Calculated properties

According to HSE06, Ga substituting for Al in TiMo2Al (F-43m) (1 in 16) has a density of states within about 0.4 eV of the Fermi level of 0.742 states/eV per atom.
According to PBEsol, Sr10Si10O (C2/m) has a density of states within about 0.4 eV of the Fermi level of 0.328 states/eV per atom.
At the optPBE-vdW level, Te substituting for Se in HfTaS2Se2 (P-3m1) (1 in 8) shows a density of states within about 0.4 eV of the Fermi level of 0.351 states/eV per atom.
According to r²SCAN+D3(BJ)-ATM, orthorhombic Au-Ag-In compound AuAg5In2 (#55) has a density of states within about 0.4 eV of the Fermi level of 0.273 states/eV per atom.
At the optB86b-vdW level, cubic rhodium nickel platinum germanide Rh4NiPt3Ge4 (#215) shows a density of states within about 0.4 eV of the Fermi level of 0.421 states/eV per atom and an energy of mixing from RhPtGe and RhNiGe in the F-43m structure of 7.495 meV/atom.
According to r²SCAN+SOC, a neutral Ta-on-Ti antisite (site 1 of 2) in Ti3Ta2NbRu6 (I4/mmm) (24-atom cell) has a density of states within about 0.4 eV of the Fermi level of 1.103 states/eV per atom.
According to r2SCAN, the He_i^{0} defect in tetragonal yttrium silicide Y3Si2 (#127) (supercell of 30 atoms) has a density of states within about 0.4 eV of the Fermi level of 0.754 states/eV per atom.
At the HSE06 level, the Si_Ge defect in hexagonal B1 Co6 Ge2 (#189) (1-in-6 replacement) (remark: doubtful: the cells may be in different spin or electronic states, so their differences needn't come from the stated change) shows a density of states within about 0.4 eV of the Fermi level of 0.187 states/eV per atom, a spin polarisation near the Fermi level of -29.24 %, a net spin moment of the cell of 24.16 μB and a largest spin moment on one atom of 1.640 μB.
According to PBEsol, the Cr_i^{0} defect in tetragonal Cr-Au compound CrAu3 (#139) (supercell of 32 atoms) has a density of states within about 0.4 eV of the Fermi level of 0.397 states/eV per atom, a spin polarisation near the Fermi level of 3.00 %, a net spin moment of the cell of 3.841 μB and a largest spin moment on one atom of 3.733 μB.
According to PBEsol, the Hf_Ti defect (site 1 of 2) in orthorhombic niobium tungsten titanium oxide NbWTi2O8 (#47) (1-in-6 replacement) has a density of states within about 0.4 eV of the Fermi level of 0.517 states/eV per atom.
At the vdW-DF2 level, the Ge_Ni defect in tetragonal zirconium nickel silicide ZrNi2Si2 (#139) (1-in-10 replacement) shows a density of states within about 0.4 eV of the Fermi level of 0.449 states/eV per atom.
At the optB88-vdW level, Pb substituting for Si in Ta2Si (I4/mcm) (1 in 8) shows a density of states within about 0.4 eV of the Fermi level of 0.617 states/eV per atom.